First-principles data

LDA predicts that L12 TiPd3 (space group Pm-3m) (-3.6% uniaxial strain along [111]) has a density of states within about 0.2 eV of the Fermi level of 0.542 states/eV per atom, a mean Fermi velocity of 2.241 10⁵ m/s, an energy relative to the unstrained cell of 20.63 meV/atom and a uniaxial stress, positive in tension of -13.36 GPa.

r2SCAN gives LaAu2CdGa2 (space group P-3m1) a density of states within about 0.2 eV of the Fermi level of 0.469 states/eV per atom.

r2SCAN gives LuPt2Al2 (space group P4/nmm) (uniaxial ε_[110] = +2%, ε⊥ = 0) a density of states within about 0.2 eV of the Fermi level of 0.457 states/eV per atom, an energy relative to the unstrained cell of 4.417 meV/atom and a uniaxial stress, positive in tension of 3.784 GPa.

r2SCAN gives Ti2CrPt (space group Ama2) (remark: not the ground state; doubtful) a density of states within about 0.2 eV of the Fermi level of 0.682 states/eV per atom, a spin polarisation near the Fermi level of -28.67 % and a largest spin moment on one atom of 2.503 μB.

r2SCAN predicts that V2Si (space group I4/mmm) has a density of states within about 0.2 eV of the Fermi level of 0.508 states/eV per atom and a mean Fermi velocity of 3.659 10⁵ m/s.

r2SCAN predicts that RuGa2Al6 (space group P-62m) has a density of states within about 0.2 eV of the Fermi level of 0.247 states/eV per atom.

r2SCAN predicts that Sc3Cu (space group Cmcm) has a density of states within about 0.2 eV of the Fermi level of 1.387 states/eV per atom.

r2SCAN gives Pd2Ag (space group I4/mmm) a density of states within about 0.2 eV of the Fermi level of 0.993 states/eV per atom, a mean Fermi velocity of 3.424 10⁵ m/s, a shear modulus (Hill average) of 50.99 GPa, a Young's modulus (Hill average) of 137.9 GPa, an elastic constant C11 of 246.0 GPa and an elastic constant C12 of 86.41 GPa.